DFT results

LiAl3O4(OH)2 (R3m) by r2SCAN, of the electrons alone, at long wavelengths => optical birefringence 0.049, refraction index 1.699
MgNb2O4 (Pbcn) by r2SCAN, of the electrons alone, at long wavelengths => optical birefringence 1.337, refraction index 2.861
Na2Hf3O6(O2) (P21/m) by r2SCAN0, of the electrons alone, at long wavelengths => optical birefringence 0.150, refraction index 1.640
K3CuO (Pm-3m) by r2SCAN, of the electrons alone, at long wavelengths => optical birefringence 0.000, refraction index 2.197